Boltzmann equation in r2SCAN+rVV10, with As's mass set to 121.8 predicts that tetragonal AgAl3As2Te2 (No. 115) (temperature: 300, mass of: As, mass: 121.8) has a relative coherence contribution to the lattice thermal conductivity at 300 K (BTE, r2SCAN, one element's mass changed) of 3.00 %, a four-phonon scattering fraction for heat-carrying modes at 300 K from the Boltzmann transport equation with r2SCAN and an altered atomic mass for one element of 22.4 %, a phonon MFP at 50% κL accumulation at 300 K from the r2SCAN BTE with the atomic mass of one element modified of 17.0 nm, a κph,a (300 K, r2SCAN BTE, modified mass for one atomic species) of 3.83 W m-1 K-1, a b-axis lattice thermal conductivity at 300 K (BTE, r2SCAN) with the atomic mass of one element changed of 3.83 W m-1 K-1 and a r²SCAN Boltzmann transport lattice thermal conductivity κ_lat along c at 300 K with an artificial mass for one element of 0.89 W m-1 K-1.